Q: What does PBEsol give for Al2Se3 (space group Cc) (-2% biaxial strain in the (001) plane)?
A: The lowest Γ-point phonon frequency excluding acoustic modes (imaginary reported as negative) is 49.39 cm-1, the average electronic part of the relative permittivity is 6.570 and the zero-frequency electronic refractive index (directional average) is 2.563.

Task: estimate the PET-OMat-S (machine-learned potential) result for Sc2Se3 (space group Immm) (+0.5% uniaxial strain along [010]).
Answer: lowest Γ-point phonon frequency excluding acoustic modes (imaginary reported as negative) 57.51 cm-1

Task: estimate the LDA result for Cs2YbCl4 (cesium ytterbium chloride) (space group I4/mmm) (external pressure of 4.5 GPa).
Answer: lowest Γ-point phonon frequency excluding acoustic modes (imaginary reported as negative) 49.12 cm-1

Q: What does PBEsol give for W2AgRh (space group Pmm2)?
A: The lowest Γ-point phonon frequency excluding acoustic modes (imaginary reported as negative) is 75.94 cm-1, the electron-phonon coupling constant λ is 0.591 and the mean free path of electrons at 300 K is 4.586 nm.